DFT results

Formula; Space group; Case; Theory; Remark; Result
Ba4In5GaSi2; Imm2; -; PBEsol; -; atomic volume 31 A^3/atom
RuRh3Pt4; P4/mmm; fixed RuRh3Al4 cell; HSE12; -; calculated band-gap energy 0.0 eV
Ba2HfZrN4; I-4; -; OFR2; doubtful; effective mass of electrons 0.39 m_0
B2 TiRu; -; sheared by +4.5% between the [001] and [110] axes; HSE06; -; "DOS near E_F (about ±0.2 eV) 0.162 states/eV per atom; mean Fermi speed 8.235 10⁵ m/s; energy difference ΔE with respect to the unstrained lattice 10.04 meV/atom; τ 5.085 GPa"
ScTlSe2; P63/mmc; -; r2SCAN; -; directionally averaged hole effective mass (harmonic mean) 0.269 m_0
Ca2PtAu; P4/mmm; -; WC; -; calculated band-gap energy 0.0 eV
HfSiGe2O8; Cmm2; -; r2SCAN; -; "lowest zone-centre optic mode frequency (negative when imaginary) 86.34 cm^-1; directionally averaged lattice thermal conductivity κ_L at 300 K 12.62 W/(m K); lattice thermal conductivity (κ_xx + κ_yy + κ_zz)/3 at 300 K with one isotope per element 12.80 W/(m K)"
Sc2Te2Se; Cc; -; AM05; -; "directionally averaged hole effective mass (harmonic mean) 0.198 m_0; alloy formation enthalpy from the R-3c parent compounds Sc2Se3 and Sc2Te3 23.95 meV/atom"